Calculated properties

Formula & Symmetry & System & Functional & Remark & Calculated band gap [eV] & experimental value \\
\hline
Al₃Ga₄P₄As₃ & Imm2, #44 & - & HSE06 & - & 1.83 & - \\
β-Nb2C & P-31m & at 9 GPa & PBEsol & - & 0.00 & NbC0.5 (alloy, orthorhombic) at ambient pressure: band gap = 0 eV (a metal, no gap) \\
HfCrRuAl & F-43m & +1.6% biaxial strain in the (111) plane & PBEsol & - & 0.00 & - \\
Ag₂LuLaO₆ & R32, #155 & - & BEEF-vdW & - & 0.00 & - \\
InAg₂F₅ & Cmcm, #63 & +1% equibiaxial strain in (010) & r2SCAN & - & 1.51 & - \\
Sc₄S₃ & Cmmm, #65 & -1.5% equibiaxial strain in (001) & r2SCAN & - & 0.00 & - \\
C₂H₈N₂ & P2₁/c, #14 & - & DSH & - & 8.09 & - \\
Bi₂NiMn₆ & P-62m, #189 & (10-10) in-plane biaxial strain of -3%, no out-of-plane cell relaxation & r2SCAN & - & 0.00 & - \\
Ga₄ZnLiCo₆ & I4/mmm, #139 & - & PBEsol+DMFT & - & 0.00 & - \\
WCrZr₁₀ & P-1, #2 & -0.8% equibiaxial strain in (001) & HISS & - & 0.00 & - \\
WFeRu6 & P4/mmm & +3.38% shear strain between [001] and [110] & PBEsol+DMFT & not the ground state & 0.00 & - \\
fergusonite YNbO4 & C2/c & +1.12% shear strain between [100] and [010] & TASK & - & 4.69 & unstrained YNbO4 (C2/c): optical gap = 4.1 eV (absorbance spectrum) \\
MnO₃Cl & Cmc2₁, #36 & external pressure of 6 GPa & HSE06+D3 & - & 2.80 & - \\
Sr₂Cs₂PAs & P4mm, #99 & -0.75% equibiaxial strain in (001) & PBEsol+D3(BJ) & - & 1.03 & - \\
t-Se & - & +4.5% shear deformation between [11-20] and [0001] & rev-vdW-DF2 & doubtful: it relaxed to a cell whose proportions differ from the given one's by over 8% & 0.33 & unstrained Se (grey (trigonal), P3121): band gap = 1.8 eV \\
NiCo₃ & P-6m2, #187 & external pressure of 4 GPa & TPSS & - & 0.00 & - \\
Pt₂NdSiGe & I4mm, #107 & +1.2% shear deformation between [001] and [100] & MS0 & - & 0.00 & - \\
Sn₂Cd₃Se₂Te₃ & C2/m, #12 & -0.75% equibiaxial strain in (001) & HSE06 & - & 0.00 & - \\
AlPt₆Co & P4/mmm, #123 & - & TM & - & 0.00 & - \\
TaPb₂ScO₆ & P4/mcc, #124 & - & mBJ & - & 3.19 & - \\
SnNiPd₂ & P4/nmm, #129 & - & HSE12 & - & 0.00 & - \\
Mn₂La₂CSi₂ & C2/m, #12 & - & LDA & - & 0.00 & - \\
SiO₂ & P2₁/c, #14 & -3% equibiaxial strain in (001) & LDA & - & 5.65 & unstrained SiO2 (amorphous, fused silica): band gap = 9.0 eV (298 K) \\
Ru₃Nb & I4/mmm, #139 & uniaxially strained by -3.6% along [001], zero transverse strain & MS1 & - & 0.00 & unstrained Ru3Nb (phase not stated): band gap = 0 eV (a metal, no gap) \\